We ran PBEsol on Ti₃ZnAl (space group C2/c) and found that its DOS near E_F (about ±0.4 eV) is 0.955 states/eV per atom. We ran WC on a neutral niobium-site vacancy (site 1 of 2) in TaNb₂MoS₈ (space group Pmm2) (calculated in a cell of 24 atoms) and found that its DOS near E_F (about ±0.4 eV) is 0.511 states/eV per atom. When calcium thiosilicate (space group Fddd) is calculated with PET-OMat-S (machine-learned potential), the atomic volume is 24.5 Å3/atom. When a neutral lanthanum-site vacancy in La₂Rh₄CuSn₃ (space group P4̄m2) (calculated in a cell of 30 atoms) is calculated with PBEsol, the DOS near E_F (about ±0.4 eV) is 0.558 states/eV per atom. We ran PET-OMAD-S (machine-learned potential) on the (001) Ag₄TeO₅ surface (space group I4/m) (7.8 Å thick film) and found that its surface energy is 0.52 J/m2. We ran r2SCAN on TiPtGe₂ (space group Pmc2₁) and found that its atomic volume is 16.7 Å3/atom. We ran HSE06 on a hafnium dopant on a vanadium site in spinel Mg₂VO₄ (1 out of 4) and found that its DOS near E_F (about ±0.4 eV) is 0.000 states/eV per atom, its total spin moment per cell is 3 μ_B and its maximum local spin moment is 0.816 μ_B. When Zr₆CuBi₂ (space group P31m) is calculated with r2SCAN, the unit-cell parameter a is 7.824 Å and the unit-cell edge length c is 3.810 Å. When a neutral chromium-site vacancy (site 1 of 3) in Cr₃HfTi₂N₆ (space group P3m1) (calculated in a cell of 48 atoms) is calculated with r2SCAN, the mean outward displacement of first-shell atoms from the defect site is 0.103 Å and the largest atomic shift in the host crystal is 0.124 Å. When AlGa₇P₄As₄ (space group P1̄) is calculated with HISS+SOC (remark: doubtful: it includes the strain energy of another functional's geometry), the energy of mixing ΔE_mix (reference states: Al₂PAs and Ga₂PAs, both in space group C2/m) is 7.449 meV per atom. When CdSnS₂ (space group P6₃mc) is calculated with PBEsol, the Debye temperature from elastic constants is 172.5 K. We ran r2SCAN on LiRuO₃ (space group P2₁/m) and found that its ΔH_f is -1.35 eV/atom. When Sr₂Ir₂CuSi₃ (space group Amm2) is calculated with r2SCAN+SOC (remark: doubtful: it includes the strain energy of another functional's geometry), the ΔH_f is -0.71 eV/atom. When a neutral hydrogen interstitial defect in CsNa₂P (space group Pmmn) (calculated in a cell of 32 atoms) is calculated with r2SCAN, the largest atomic shift in the host crystal is 0.196 Å. When the (100) RuWO₅ surface (space group Pmma) (9.6 Å thick film) is calculated with r2SCAN, the DOS near E_F (about ±0.2 eV) is 0.331 states/eV per atom. When SrZnB₂O₅ (space group C2) is calculated with TM, the calculated max. energy gap near E_F is 3.584 eV and the calculated electronic gap between occupied and empty levels is 3.584 eV.